First-principles data

HfPtSnS₆ [Cm] by r2SCAN+D3(BJ) -> mh* (harmonic average over directions) 1.216 m0
rhombohedral LaAlO₃, strained +1.2% in shear between [11̄00] and [112̄0] by DFT (r2SCAN) (remark: doubtful) -> mh* (harmonic average over directions) 1.536 m0